Within r²SCAN + harmonic transition-state theory on rescaled RPBE geometries and vibrations, O migration by the interstitial mechanism in Co (P63/mmc) (ferromagnetic, in the fastest direction, nearly isotropic, under 1 bar of O2, as if the solution stayed dilute and no compound formed) (remark: the same calculation in RPBE missed its lab check on diffusivities; this functional tends to overestimate metals' moments; beyond the dilute limit, so only a formal value) is found to have a log10 permeability in atoms/(m·s) at 100 °C of 9.7. Within HSE06 (partly with r²SCAN force constants) + T-matrix and Boltzmann transport, Hf on Mg's site in MgO (Fm-3m) (charge +2, no free-carrier scattering, 1e20 defects/cm³) (remark: the same calculation in r2SCAN missed its lab check on dopants that give free carriers; the defect's scattering is probably a little low) is found to have a lattice thermal conductivity at room temperature with defect scattering from force-constant changes only of 46.9 W/(m·K). the dissociation of adsorbed CH2CH into adsorbed CH2 and CH on Ni/Si-terminated NiSi(010) (lattice parameters b < a < c) was studied in harmonic transition-state theory on rev-vdW-DF2 (remark: this method missed its lab check on barriers; the surface itself rearranges; the barrier may be too low, as DFT didn't follow the whole path), where its decadic logarithm of the forward rate coefficient in s⁻¹ at 200 °C equals -1.8, its decadic logarithm of the forward rate coefficient in s⁻¹ at 300 °C equals 0.8, its decadic logarithm of the forward rate coefficient in s⁻¹ at 400 °C equals 2.6 and its log10 of the reverse rate constant in s⁻¹ at 300 °C, per site at unit coverages equals -1.9. InAs (F-43m) with Be on 3.12% of the In sites (5.6×10²⁰ cm⁻³) (periodic array of neutral dopants, at the undoped r2SCAN+rVV10 lattice, no spin-orbit coupling) was studied in LAK on r²SCAN geometries (remark: the same calculation in HSE06 missed its lab check), where its theoretical band-gap change ΔEg for jellium hole doping of the pure host to the same carrier concentration equals 0.005 eV, its optical gap widening in a charged cell of the undoped host with as many holes and a uniform negative background equals 0.357 eV, its hole optical effective mass (undoped host, same hole concentration, jellium background) equals 0.492 m₀ and its ħω_p (unscreened, undoped host with jellium background, equal hole density) equals 1.25 eV. Within PBE0-D3(BJ), gaseous SiCl4 is found to have a μ of 0.00 D, an E(HOMO) of -9.56 eV, a theoretical HOMO–LUMO energy gap of 8.68 eV, a zero-point energy of 19.2 kJ mol⁻¹ and an absolute entropy at 298 K and standard pressure of 332 J/(mol K). Within ωB97M-V//ωB97X-D3(BJ), the gas-phase abstraction IrF6 + H → IrF5 + HF (remark: this method missed its lab check on transition metals' reaction enthalpies; a ground state's spin is unsure; strong spin-orbit coupling is left out) is found to have a ΔHr(T = 298 K) of -258.7 kJ mol⁻¹, a Gibbs free energy change for the reaction at 100 °C and 1 bar of -285.8 kJ mol⁻¹, a Gibbs free energy change for the reaction at 200 °C and 1 bar of -292.5 kJ mol⁻¹, a Gibbs free energy change for the reaction at 300 °C and 1 bar of -298.9 kJ mol⁻¹ and a Gibbs free energy change for the reaction at 400 °C and 1 bar of -305.0 kJ mol⁻¹. Within r²SCAN+rVV10, the reaction Ru(EtCp)2 → C14H17Ru* + H* (by C-H scission; Ru(EtCp)2 = bis(ethylcyclopentadienyl)ruthenium) at a full inhibitor layer of thiophene (bound by thiophene → C4H4S*; 2.5 per nm²), less one molecule per cell, on bare Ru(0001) surface (in-plane cell area 1.57 nm²) (remark: not checked against measurements) is found to have a ΔE_rxn (separated reactants → adsorbed products) of -0.85 eV. A H_i-Be_In pair in indium monophosphide (InP) (charge 0, C3v symmetry, local vibrational mode: the 3rd highest of 7 found about its light atoms, a bend or wag of H across its bond to P, 2-fold degenerate) was studied in PBEsol at r²SCAN's lattice (remark: further local modes may be missing), where its harmonic vibrational frequency (64-site supercell, single k-point) equals 448 1/cm. Within B2GP-PLYP-D3(BJ)//ωB97X-D3(BJ), the gas-phase ion-pair formation e⁻ + MoCpMe → MoCp⁺ + CH3⁻ + e⁻ (remark: not checked against measurements) is found to have a thermochemical onset at 0 K of 8.84 eV. Within HSE06-D3(BJ)//r²SCAN+rVV10, the reaction SiH3Cl(g) → SiH3* + Cl* (dissociative adsorption; the two halves go to facing atoms of two dimer rows) at whichever two nearby dimer atoms give the lowest path (bare Si and bare Si) on clean Si(001)-2×1 (2.36 nm² cell) (remark: not checked against measurements) is found to have a binding energy before reaction (negative if bound) of -0.62 eV and an energy change from the separated reactants to the product, at the best site located of -2.43 eV. the gas-phase dissociative ionization e⁻ + MoO2(NMe2) → MoO2⁺ + NMe2 + 2 e⁻ was studied in B2GP-PLYP-D3(BJ)//ωB97X-D3(BJ) (remark: not checked against measurements; spin-contaminated), where its thermochemical onset at 0 K equals 12.62 eV. Within r²SCAN+rVV10, Sn/1T-PtSe2 monolayer with one upper-face Se monovacancy (one Sn atom, no substrate) (at the site where it settles coming from above) (remark: this method missed its lab check) is found to have a height relative to the layer mid-plane (negative below) of 1.77 Å.